Calculated properties

crystal & space group & method & elastic modulus C$_{44}$ [GPa] & isotropic Poisson ratio (VRH) & longitudinal acoustic velocity (polycrystalline average) [km s⁻¹] & aggregate shear-wave velocity V$_S$ [km s⁻¹] & Θ$_D$ (elastic) [K] \\
\hline
AgMo & R$\bar{3}$m & EAM (force field) & 30.82 & 0.365 & 4.327 & 1.994 & 258.1 \\
CoNi$_2$Pd & P3m1 & MACE-MPA-0 (machine-learned potential) & 68.20 & 0.316 & 5.618 & 2.912 & 421.0 \\